Calculated properties

| Crystal | Symmetry | Case | Functional | Remark | Result |
|---|---|---|---|---|---|
| La2CuCoO6 | P21/c | - | r²SCAN | - | incompressibility 169 GPa |
| ScRhGe | Pnma | - | r²SCAN | - | incompressibility 147 GPa |
| Li4SiO4 | Cmcm | - | r²SCAN | - | mean atomic volume 8.9 A^3/atom |
| Zn2SnSiP4 | I-4 | - | DD-RSH-CAM with spin-orbit coupling | - | calculated Eg^dir − Eg (DD-RSH-CAM) 0.16 eV |
| ZrTi2Ru3 | Cmmm | - | r²SCAN | - | net spin moment 0.00 μB per atom |
| CsYAc2Sb2Te2 | R-3m | - | r2SCAN+rVV10 | - | formation energy per atom -1.58 eV/atom |
| Ni6Pb3As5 | P-3m1 | - | r²SCAN | - | incompressibility 67 GPa |
| CsSnTe2 | P-1 | - | r2SCAN+rVV10 | - | formation energy per atom -0.69 eV/atom |
| calcite-type zinc carbonate | - | - | GW (G₀W₀@r2SCAN) | - | calculated bandgap 6.93 eV |
| Ti2Os3Al | P-3m1 | - | r²SCAN | - | incompressibility 261 GPa |
| Y6Nb3C8(2-1-12) | P-31m | - | r²SCAN | - | surface formation energy 1.06 J/m2 |
| Sc17RuTaMo2O36(001) | P1 | - | r²SCAN | may be polar | surface formation energy 0.93 J/m2 |
| NbW8 | I4/mmm | dilute Cu dopant | r²SCAN | - | enthalpy of solution of Cu 1.84 eV; heat of solution of copper at its solubility limit 1.84 eV; misfit volume of Cu -4.8 Å3; enthalpy of solution at saturation relative to that from the pure element 0.00 eV |
| TmBiS3 | P213 | - | r2SCAN+rVV10 | with most of the surface rearranged | weighted surface energy of the Wulff shape 0.70 J/m2; dominant facet family's share of the equilibrium crystal shape (ECS) area 45 %; flatness of the minimum-surface-energy crystal shape 1; elongation of the Wulff shape 1; sphericity of the equilibrium crystal shape 0.96; energy of formation of a 5 nm nanocrystal -1.226 eV/atom |
| CsKIn2F6 | Pc | - | r2SCAN+rVV10 | - | decomposition energy ΔEd (compound minus competing phases) 54 meV per atom |
| Ta2PdB | Cmcm | - | GGA-PBEsol | - | net spin moment 0.00 μB per atom |